Computed values

Compound, Space group, System, Method, Result
TiCu2Al, P4mm, -, PBEsol, calculated energy gap 0.0 eV
Br1 I1 Pb1, P21/m, -2% biaxial strain in the (100) plane, HSE06, calculated smallest valence-to-conduction band gap at the same k-point 3.210 eV